Calculated properties

When the gas-phase insertion WH2Cp2 + GeH2 → WH(GeH3)Cp2 is calculated with ωB97X-D3(BJ), the ΔS of reaction at 1 bar and 298 K is -158.7 J/(mol K) and the change in zero-point energy on reaction is 13.8 kJ mol⁻¹. When the formation of Mo(CH2CHCHCH2)2(SiH3)2 from Mo(CH2CHCHCH2)2 and Si2H6 by gas-phase oxidative addition is calculated with ωB97X-D3(BJ) (remark: a species has a lower, rearranged form; the bond is only partly broken in the product), the ΔS of reaction at 1 bar and 298 K is -209.1 J/(mol K) and the change in zero-point energy on reaction is 21.6 kJ mol⁻¹.